DFT results

C15 LuFe2 (Fd-3m) / r2SCAN with spin–orbit coupling / orbital moment of Lu for a-axis magnetisation -0.023 Bohr magnetons / orbital moment of Fe for a-axis magnetisation 0.031 Bohr magnetons